In-Zn-O in the amorphous phase (In:Zn at. ratio 1:2), Zn atom (bonded to 4 O at 1.96 to 2.06 Å), quenched structure 3, no defects; HSE06 on r2SCAN geometries (remark: such values missed their lab check; a learned potential made the glass; the sign means little, as η is near 1); quadrupole coupling C_Q of ⁶⁷Zn 11.9 MHz